First-principles data

r2SCAN+rVV10 predicts that the (110) surface of CsCl-type MgRh (space group Pm-3m) has a surface energy σ of 1.94 J/m².
r2SCAN meta-GGA gives the (20-5) surface of Ce2ZnZr5N10 (space group Cm) (remark: may be polar) a surface energy σ of 1.63 J/m².
r2SCAN meta-GGA gives RhPdP(201) surface (space group Pnma) a surface energy σ of 1.50 J/m².
r2SCAN meta-GGA predicts that AcPt2As2(001) surface (space group Pnma) has a surface energy σ of 0.83 J/m².